Computed values

r2SCAN molecular dynamics gives one impact of a neutral 50 eV Ar atom on Si(100)-(2×1) with Br-saturated dimers (1 Br on each dimer Si) (incident at 30° from the normal, on a line that passes 1.73 Å from Br 2.1 Å above the top and 1.54 Å from Si 1.2 Å below the top, slab at 0 K, depths below the host's highest atom, negative above it) (remark: one trajectory, not a mean) an Ek(slab) after 0.8 fs of 0.00 eV, an Ek(slab) after 5 fs of 0.00 eV, an Ek(slab) after 9.2 fs of 0.00 eV, an Ek(slab) after 13.4 fs of 0.02 eV, an Ek(slab) after 17.8 fs of 0.25 eV and an Ek(slab) after 22.6 fs of 1.44 eV. r2SCAN molecular dynamics predicts that one impact of a neutral 25 eV Ar atom on initially bare monoclinic HfO2(-111), after adding 10.7 HF per nm² (incident normal to the surface, aimed at a point 0.1 Å from the highest Hf atom, on a line 1.08 Å from F 1.5 Å above the top and 1.79 Å from F 0.9 Å above the top, slab at 0 K, depths below the host's highest atom, with negative values above it) (remark: the total energy wasn't well conserved; one trajectory, not a mean) has an Ek(slab) after 1.2 fs of 0.00 eV, an Ek(slab) after 7.1 fs of 0.00 eV, an Ek(slab) after 13 fs of 0.04 eV, an Ek(slab) after 19.1 fs of 1.38 eV, an Ek(slab) after 27.3 fs of 8.77 eV and an Ek(slab) after 34.1 fs of 11.39 eV.